Simulation summary

r²SCAN gives Cu2MnGe (No. 139) a bulk modulus of 116 GPa.

r²SCAN predicts that Sc2TlC (P63/mmc) has a bulk modulus of 89 GPa.

r²SCAN predicts that Li4PdGeTe (R3m) has a bulk modulus of 36 GPa.

r²SCAN gives Ba6Sn2NBr (No. 14) a bulk modulus of 28 GPa.

r2SCAN+rVV10 gives K6Na2LiSb3Se6S6 (No. 42) a bulk modulus of 22 GPa.

GGA-PBEsol predicts that TiMoSi4 (No. 66) has a bulk modulus of 184 GPa.

r²SCAN gives YGeAsO6 (No. 163) a bulk modulus of 182 GPa.

r2SCAN+U predicts that AgCu3O2 (No. 166) has a bulk modulus of 90 GPa.

r²SCAN predicts that Sc2TeS (R3m) has a bulk modulus of 86 GPa.

r2SCAN+rVV10 gives InGaSe3 (No. 12) a bulk modulus of 57 GPa.

GGA-PBEsol gives Hf2NH (P-3m1) a bulk modulus of 213 GPa.

r2SCAN+U predicts that Mo4O11F (No. 7) has a bulk modulus of 35 GPa.

r²SCAN gives Ni4SiP7 (R3) a bulk modulus of 152 GPa.

GGA-PBEsol gives V4Mo2C5 (C2/m) a bulk modulus of 246 GPa.

r2SCAN+U gives Lu3CuO6 (No. 2) a bulk modulus of 167 GPa.

r²SCAN gives MoSi2 (No. 66) a bulk modulus of 221 GPa. Experimentally, MoSi2 (tetragonal, I4/mmm) has a bulk modulus of 188.7 GPa (298 K, about 95% dense, 5.966 g/cc).

r2SCAN+rVV10 predicts that Cs2SbBr6 (Fm-3m) has a bulk modulus of 17 GPa.

r²SCAN predicts that inverse Heusler Fe2NiSi has a bulk modulus of 211 GPa.

r2SCAN+rVV10 predicts that half-Heusler LuPtSb (F-43m) has a bulk modulus of 120 GPa.

r²SCAN gives Zr2V3Ni (No. 166) a bulk modulus of 125 GPa.

r²SCAN predicts that CaNd3Te4 (No. 221) has a bulk modulus of 57 GPa.

r²SCAN predicts that TaVCo2Si2 (Pmn21) has a bulk modulus of 220 GPa.

r2SCAN+U gives VO2F (No. 25) a bulk modulus of 45 GPa.

r2SCAN+rVV10 gives MgH2 (No. 164) a bulk modulus of 25 GPa. Experimentally, MgH2 (distorted CaF2 type) has a bulk modulus of 47.4 GPa.